Calculated properties

Q: What does r²SCAN give for a Zn atom (bonded to 5 O; 2.78 Å from the defect) at an O vacancy (charge +2; the missing O was bonded to 1 In and 2 Ga; nearest metals Ga at 1.9 Å, Ga at 2.2 Å, In at 2.3 Å, Zn at 2.8 Å and Zn at 2.9 Å) in amorphous InGaZnO₄ (a-InGaZnO₄) (remark: such values missed their lab check; a learned potential made the glass)?
A: The QCC C_Q for Zn-67 is -17.0 MHz and the asymmetry parameter of the nuclear quadrupole interaction is 0.55.